First-principles data

At the SevenNet-0 (machine-learned potential) level, Ti₂V₃Fe [R3̄m] shows a Hill shear modulus of 31.72 GPa, a polycrystalline Young's modulus (Hill) of 89.44 GPa, a second-order elastic constant C11 of 211.6 GPa, a second-order elastic constant C12 of 142.3 GPa, a second-order elastic constant C13 of 142.8 GPa and a second-order elastic constant C33 of 207.1 GPa.
At the HSE06 level, beta-CeZnPO shows a magnetic moment of 0.2 μ_B/atom.